DFT results

r2SCAN meta-GGA run on (11-20) Ti2GaC MAX phase surface, 4.6 Å thick finished: specific surface energy = 2.50 J/m2
r²SCAN-L run on (001) CaAlF6 surface (No. 225), 4.0 Å thick (remark: doubtful: it includes the strain energy of another functional's geometry) finished: specific surface energy = 0.40 J/m2
vdW-DF3-opt1 run on (100) beta-TiCu4 surface, 8.9 Å thick (remark: doubtful: it includes the strain energy of another functional's geometry) finished: specific surface energy = 2.04 J/m2
HSE06 hybrid DFT run on (010) SrAu2SiSe4 surface (No. 23), 7.7 Å thick finished: specific surface energy = 0.33 J/m2
PET-OMat-S (machine-learned potential) run on (10-10) CoNiGe surface (No. 189), 17.1 Å thick finished: specific surface energy = 1.77 J/m2
r2SCAN meta-GGA run on RbIO3 (Pmn21), (110) surface, 10.9 Å film finished: specific surface energy = 0.28 J/m2
revTPSS run on (11-20) Na4HgP2 surface (No. 166), 12.4 Å thick (remark: doubtful: it includes the strain energy of another functional's geometry) finished: specific surface energy = 0.40 J/m2
HISS run on (010) SrZrSe3 surface (No. 62), 5.9 Å thick (remark: doubtful: it includes the strain energy of another functional's geometry) finished: specific surface energy = 0.74 J/m2